DFT results

| Compound | System | Method | Effective CN of Sc | Mean bond length at Sc sites [Å] | Effective CN of Zr | Mean bond length at Zr sites [Å] | Effective CN of O | Mean bond length at O sites [Å] |
|---|---|---|---|---|---|---|---|---|
| tetragonal (P42/nmc) phase of ZrO$_2$ doped with Sc on 6.25% of cation sites, with 1.56% of the O sites vacant for charge compensation | clamped to the polar phase's (001) plane at -1% biaxial strain, in its own lowest orientation, one quasi-random Zr30Sc2O63 cell | r2SCAN+rVV10 | 6.1 | 2.136 | 6.7 | 2.151 | 3.4 | 2.151 |